Mo(cyclo[C(CHCH3)CHCHCHCHCH])(PhEt) adsorbed on Mo(321), PhEt: ethylbenzene
functional: rev-vdW-DF2
remark: this method missed its lab check; close to its periodic image, so may depend on the cell's size
formation energy with Mo(s), CH4(g) and H2(g) as reference states: 10.59 eV

gaseous RuCl2Br2⁺, doublet, cation of: dibromodichlororuthenium
functional: ωB97X-D3(BJ)
zero point energy (ZPE): 0.132 eV
lowest normal-mode frequency (harmonic): 64 1/cm
maximum harmonic vibrational wavenumber: 510 1/cm

gas-phase dissociative ionization e⁻ + BMe2(OSiMe3) → BMe(OSiMe3) + CH3⁺ + 2 e⁻
functional: B2GP-PLYP-D3(BJ)//ωB97X-D3(BJ)
remark: not checked against measurements
thermodynamic threshold (T = 0 K): 14.00 eV

F atom elimination from PFBr2 upon gas-phase electron capture to leave the PBr2⁻ anion
functional: PBE0-D3(BJ)//ωB97X-D3(BJ)
remark: not checked against measurements
thermodynamic threshold (T = 0 K): 3.02 eV

hafnium (Hf) in No. 194, slip by 1/3[1-100] on (0001), 3% tensile strain normal to the plane, including the work done against the constant normal stress
functional: LDA on r²SCAN geometries
remark: not checked against measurements
unstable SFE with out-of-plane relaxation only: 378 mJ/m²
γ-surface energy at the full slip vector, atoms relaxed only perpendicular to the slip plane: 303 mJ/m²

amorphous multicomponent oxide with In, Ga and Zn cations in a mole ratio of 1:3:2, Zn atom (bonded to 4 O; 3.80 Å from the defect) at interstitial H (charge -1; as a hydroxyl; nearest metals Ga at 2.4 Å, Zn at 2.5 Å, In at 3.1 Å, Ga at 3.4 Å and Zn at 3.7 Å)
functional: r2SCAN
remark: not checked against measurements; a learned potential made the glass; it may ionize in a larger cell; metals trap two of the electrons, and in HSE06 such forms are almost never as stable as charge +1; without the cell's charged background, about 0.2 eV higher per unit of positive charge; with the core hole its sign may differ
Zn 1s XPS binding energy shift (initial-state approximation) referenced to the mean of all Zn sites in the defect-free film: -0.19 eV
Zn 1s binding energy shift without final-state effects, relative to the same atom in the absence of the defect: 0.19 eV

Ru(0001) with one hcp-bound O atom per four top-layer Ru atoms (2×2 periodicity), C atom (in CH3; bonded to 3 H, and to 3 Ru of the surface) of reacted AlMe3 (split into C2H6Al (on O and Ru) and CH3 (on Ru)), areal coverage of 0.99 per square nanometer
functional: r²SCAN ΔSCF on r²SCAN+rVV10 geometries
remark: not checked against measurements; other products may be lower
C 1s core-level shift with respect to C bound to 3 H and Al in gaseous TMA, after addition of the adsorbate-free surface work function: -0.40 eV
initial-state part of the C 1s shift (relative to C bonded to 3 H and Al in gaseous AlMe3, after adding the adsorbate-free surface's work function): 2.93 eV
final-state (screening) part of the C 1s shift (relative to C bonded to 3 H and Al in gaseous AlMe3, after adding the adsorbate-free surface's work function): -3.33 eV

AlCl3 adsorbed on amorphous InGaZnO4 with 6.9 OH per nm², coverage 0.86 per nm², intact
functional: rev-vdW-DF2//r²SCAN+rVV10
remark: not checked against measurements; one small patch, and a learned potential made the glass; counts from the monomer, though the vapour can be largely dimers; the surface is metastable, as it has a lower form; a bond of the surface opens
adsorption energy, negative when adsorption is favourable: -2.52 eV

SiHCl3 on an initially clean (111) surface of CoSi2, topmost layers Si-Co-Si, molecularly adsorbed at 0.91 per nm²
functional: vdW-DF2
remark: not checked against measurements; at best metastable, as a reacted form is lower in r2SCAN+rVV10
adsorption energy, negative when adsorption is favourable: -0.37 eV

Al(N(CH3)2)2(Me-amd) adsorbed on Al-terminated RuAl(100), Me-amd: N,N'-dimethylacetamidinate
functional: rev-vdW-DF2
ZPE change on adsorption: 0.13 eV
q_ads (Bader): -0.65 e
work function change upon adsorption at one adsorbate per 1.61 nm²: -0.93 eV
maximum harmonic vibrational wavenumber of the adsorbate: 3054 1/cm

alpha-aluminium oxide in No. 167, Cu on the Al site (CuAl), charge -1, spin 1/2, about C1 symmetry, nucleus: Cu with 6 O at 1.92 to 2.16 Å, part of the defect and with the most spin
functional: PBEsol on HSE06 geometries
remark: transition-metal guests' couplings missed their lab check; the orbital term is left out, and may be large
anisotropic part (A∥ − A_iso)/2 of the ⁶³Cu hyperfine interaction: 227 MHz

aluminum nitride (AlN), interstitial Ru (Ru_i)
functional: r²SCAN with HSE06 band edges
remark: a lower state may be missing; less sure for a partly filled d or f shell; an unsure finite-size correction; the host's gap may be too narrow
(+3/+2) level relative to the valence band maximum: 0.71 eV
(+3/+2) level's depth below the conduction band minimum: 4.89 eV
(+2/+1) level relative to the valence band maximum: 3.49 eV
(+2/+1) level's depth below the conduction band minimum: 2.11 eV

an O vacancy in a stack of monoclinic HfO2(001) between TaC(001) electrodes, 2.1 Å from the electrode's outer plane at interface 2, at a site bonded to 2 Hf + 1 Ta, 7.5×10¹³ per cm²
functional: PBEsol
remark: one site in one model; includes another atom's leaving its site; not checked against measurements
formation energy at the metal gate Fermi level, chemical potential from O2 molecules: 4.38 eV
energy cost of moving oxygen from this site to an interstitial site deep in the electrode (negative when favourable): 5.45 eV
E_scav(O), this site → pre-existing V_C in the electrode (negative = exothermic): 1.75 eV
energy change on moving this site's O atom to the closer interface (negative if energetically favorable): -0.19 eV

excess hydrogen atom in a-Cu50Zr50, one simulated sample, most stable site, local environment of Zr at 2.04, 2.08, 2.11 and 2.11 Å, neglecting zero-point motion
functional: r2SCAN
remark: this method missed its lab check on diffusion barriers; a learned potential made the glass
absorption energy per atom at the most stable site relative to H2 gas: -1.03 eV

polar orthorhombic (Pca21) HfO2 with Gd on 12.5% of the cation sites and compensating vacancies on 3.12% of the O sites, stress-free, one quasi-random Hf28Gd4O62 cell, uniform polarization reversal through the tetragonal structure
functional: PBEsol
remark: not checked against measurements
ΔE_sw (switching barrier): 39.5 meV per formula unit
energy of the switched state relative to the initial state, with the dopant sites unchanged: 36.4 meV per formula unit
c-axis spontaneous polarization, half the polarization change on switching: 37.3 μC/cm²

β-Si3N4(0001) (NH2: 6.0 nm⁻², NH: 6.0 nm⁻²), band of the rock of CH3 bonded to N (mixed with the antisymmetric deformation of CH3 bonded to N; the highest in wavenumber of 4 such; one mode per cell) at the reacting site after the step N-H* + SiMe2(NMe2)2 → N-SiMe2(NMe2)* + HNMe2, cell covering 1.5 square nanometres
functional: r²SCAN+rVV10
remark: the product may have lower forms
weight of the assigned motion in the band: 59 %

gas-phase proton-transfer reaction HfCl4 + N2H4 → Hf(NH2NH)Cl3 + HCl
functional: ωB97M-V//ωB97X-D3(BJ)
remark: this method missed its lab check on transition metals' reaction enthalpies
H(products) − H(reactants) at 298 K: 17.1 kJ mol⁻¹
reaction free energy ΔG at 100 °C and 1 bar: 19.8 kJ mol⁻¹
reaction free energy ΔG at 200 °C and 1 bar: 20.2 kJ mol⁻¹
reaction free energy ΔG at 300 °C and 1 bar: 20.4 kJ mol⁻¹
reaction free energy ΔG at 400 °C and 1 bar: 20.5 kJ mol⁻¹

hydrogen-containing amorphous carbon (36 at.% H, cell formula C96H54), one Kr atom, at the diffusion bottleneck of one model cell, within a ring of 21 carbon atoms, centred 1.72 Å from the nearest atom of the undistorted glass, with a closest contact of 2.11 Å between Kr and H
functional: rev-vdW-DF2 on r²SCAN+rVV10 geometries
remark: not checked against measurements; the glass is a bond-switching model
activation energy of permeability (peak of the lowest-barrier path across the glass, gas-phase reference): 2.93 eV
overall diffusion barrier along the optimal minimum-energy path (MEP) through the glass, referenced to the lowest-energy site: 2.29 eV

a-In2O3, In atom (bonded to 5 O; 3.95 Å from the defect) at an O vacancy holding two H (charge +2; as one H on metal and a hydroxyl; the missing O was bonded to 4 In; nearest metals In at 1.9 Å, In at 2.2 Å, In at 2.3 Å, In at 2.5 Å and In at 3.7 Å)
functional: r2SCAN
remark: such values missed their lab check, which had only other elements; a learned potential made the glass; the sign means little, as η is near 1
¹¹⁵In quadrupolar coupling constant C_Q: 117 MHz
electric field gradient asymmetry parameter: 0.97

hydroxylated α-cristobalite SiO2(101) (single silanols, 4.9 OH/nm²), band of the rock of CH3 bonded to N (mixed with the C-C stretch of CH bonded to two C and Hf; the 2nd highest in wavenumber of 3 such; 3 modes per cell) at the reacting site after the step O-H* + HfCp(NMe2)3 → O-Hf(C5H5)(NMe2)2* + HNMe2, cell covering 1.6 square nanometres
functional: rev-vdW-DF2
remark: such values missed their lab check in r2SCAN+rVV10; the product may have lower forms
intensity-weighted average harmonic wavenumber: 1127 1/cm

SiH2Cl2 adsorbed on Si/Ti-terminated Ti5Si3(0001)
functional: RPBE//rev-vdW-DF2
remark: the same calculation in rev-vdW-DF2 missed its lab check on binding energies; its magnetic state may differ from rev-vdW-DF2's; the program warned about an electronic state; some starts fell apart, so it may be short-lived
free energy of adsorption with harmonic vibrational contributions at 200 °C and 10 Pa: -0.38 eV
free energy of adsorption with harmonic vibrational contributions at 300 °C and 10 Pa: -0.11 eV
free energy of adsorption with harmonic vibrational contributions at 400 °C and 10 Pa: 0.16 eV

gas-phase insertion SiH(N(CH3)2)3 + SiH2 → CH3N(CH3)Si(N(CH3)2)(SiH3)N(CH3)CH3
functional: r²SCAN-D4//ωB97X-D3(BJ)
remark: the same calculation in ωB97M-V missed its lab check on activation energies
activation enthalpy ΔH‡ at 298 K for the singlet pathway from isolated reactants: -97.9 kJ mol⁻¹

cassiterite (stannic oxide), H on the O site (HO), q = +1
functional: PBEsol
remark: rough, as a distortion around the defect is nearly unstable
smallest eigenvalue of the on-site force-constant matrix of H: 1.9 eV/Å²
intermediate principal value of the onsite force-constant tensor Φ_ii of the hydrogen atom: 2.1 eV/Å²
on-site IFC of H (stiffest axis): 3.8 eV/Å²

Σ7 (111) twist grain boundary in diamond-cubic Ge
functional: PBEsol
remark: not checked against measurements; may depend on the cell's size
grain boundary energy: 0.446 J m-2